DFT results

Within LC-ωPBE, MgSnF6 (space group Fm-3m) (at 8 GPa) is found to have a calculated energy band gap of 14.04 eV.

MgGa2SiO6 (space group I4/m) was studied in MS-PBEl, where its calculated energy band gap equals 0.72 eV.

Li2MgZnH6 (space group R3) (at 3 GPa) was studied in r2SCANh, where its calculated energy band gap equals 3.77 eV.

AuBa2O3 (space group Immm, #71) was studied in hybrid DFT (HSE06), where its calculated energy band gap equals 0.00 eV.

ordered AlP0.5Sb0.5 (space group P3m1, #156) (biaxial ε_∥ = +2%, (0001) plane) was studied in hybrid DFT (HSE06), where its calculated energy band gap equals 0.79 eV.

Within DFT (r2SCAN), Ba2LaO6Zr (space group C2/m, #12) (uniaxial strain ε = -0.8% along [010]) is found to have a calculated energy band gap of 0.00 eV.

CsLiZnTe2 (space group P3m1) was studied in CAM-B3LYP, where its calculated energy band gap equals 4.06 eV.

IPTe (space group P3m1, #156) was studied in DSH, where its calculated energy band gap equals 1.15 eV.

GePbSi2Sn4 (space group Cm, #8) ((001)-plane biaxial strain: +3%, cell clamped out of plane) was studied in DFT (r2SCAN), where its calculated energy band gap equals 0.00 eV.

In experiments on Zr2Al (phase not stated), the band gap is 0 eV (metallic, no gap). Within HISS+SOC, Zr2Al (space group I4/mcm) is found to have a calculated energy band gap of 0.00 eV.

Within TASK, InS3Sb (space group Cmc2_1, #36) (uniaxial strain ε = +1.2% along [010]) is found to have a calculated energy band gap of 1.32 eV.

Within DFT (r2SCAN), Cd2GaPN4 (space group Pmn21) (on the lattice of Cd2InPN4) is found to have a calculated energy band gap of 0.77 eV.

Within hybrid DFT (HSE06), As2GeTe4 (space group R-3m, #166) is found to have a calculated energy band gap of 0.47 eV.

Within vdW-DF-cx, CdY2O4 (space group Cmcm) is found to have a calculated energy band gap of 2.80 eV.

Within hybrid DFT (HSE06), MgPt2ScY (space group I-4m2, #119) is found to have a calculated energy band gap of 0.00 eV.

GeHfO8Ti2 (space group Imm2, #44) (with the lattice vectors of HfSn2GeO8) was studied in DD-r2SCANH, where its calculated energy band gap equals 3.26 eV.

CaCl4Sn (space group C2/m, #12) was studied in HSEsol, where its calculated energy band gap equals 3.73 eV.

F6SrZr (space group Fm-3m, #225) was studied in evGW0@r2SCAN, where its calculated energy band gap equals 11.42 eV.

Mg2S3SeZn2 (space group Pm, #6) (uniaxial [010] strain of +1.6%, laterally clamped) was studied in GLLB-SC, where its calculated energy band gap equals 3.95 eV.

Within hybrid DFT (HSE06), As2B3Sb (space group Imm2, #44) is found to have a calculated energy band gap of 1.42 eV.

H2SO4 (space group C2/c) (at 1.5 GPa) was studied in HSE06+D3(BJ), where its calculated energy band gap equals 8.60 eV.

Within hybrid DFT (HSE06), Al2GaInP4 (space group Amm2, #38) (biaxial ε_∥ = +0.5%, (001) plane) is found to have a calculated energy band gap of 2.20 eV.

Within r2SCAN+SOC, Al2Cd2S6Zn (space group P1, #1) (with the lattice vectors of ZnCd2Al2Se6) is found to have a calculated energy band gap of 2.16 eV.

Within DFT-PBEsol, Ba2LaNbO6 (space group C2/m, #12) (uniaxial strain ε = +2% along [100]) is found to have a calculated energy band gap of 3.12 eV.

Br6Fr2InTl (space group Fm-3m, #225) was studied in hybrid DFT (HSE06), where its calculated energy band gap equals 2.65 eV.

Within DFT (r2SCAN), AuMg2Ni (space group Fm-3m, #225) (with the lattice vectors of Mg2NiCu) is found to have a calculated energy band gap of 0.00 eV.

Within DFT (r2SCAN), MgPb2SnTe4 (space group P4mm, #99) (with the lattice vectors of Pb2CdSnTe4) is found to have a calculated energy band gap of 0.44 eV.

BaCu2B2 (space group I4/mmm) was studied in hybrid DFT (HSE06), where its calculated energy band gap equals 0.00 eV.

Cu2TlAlOSe3 (space group P1) was studied in hybrid DFT (HSE06), where its calculated energy band gap equals 0.62 eV.

BeCd2Se4Zn (space group R3m, #160) was studied in DD-r2SCANH, where its calculated energy band gap equals 2.28 eV.

Br6MgSn (space group R-3, #148) was studied in evGW0@r2SCAN, where its calculated energy band gap equals 3.22 eV.

Hg3SSeTe (space group P3m1, #156) (with the lattice vectors of Cd3SSeTe) was studied in DFT-PBEsol, where its calculated energy band gap equals 0.00 eV.